Simulation summary

monoclinic HfO2 (P21/c), Ca on Hf's site next to Nb on Hf's site, charge 0, spin 1/2, about C1 symmetry, nucleus: Hf with 7 O at 2.04 to 2.22 Å, 2.21 Å from the atom with the most spin by PBEsol on HSE06 geometries (remark: this charge is never the stable one; the isotropic part lacks core polarization) → A_iso(¹⁷⁷Hf) -12.2 MHz, ¹⁷⁷Hf anisotropic hyperfine parameter b (A∥ = a + 2b) -0.40 MHz
HfZrO4 (Pc), Al–F complex (AlZr–FO), polar orthorhombic phase, Hf and Zr in alternate (001) planes, charge +1, spin 1/2, on the O site with 2 Hf and 1 Zr at a mean 2.11 Å, about C1 symmetry, nucleus: Hf with 7 O at 2.05 to 2.29 Å, 3.64 Å from the atom with the most spin by DD-PBE0 on HSE06 geometries (remark: a lower, rearranged state exists; the isotropic part lacks core polarization) → A_iso(¹⁷⁷Hf) -3.98 MHz, ¹⁷⁷Hf anisotropic hyperfine parameter b (A∥ = a + 2b) 0.35 MHz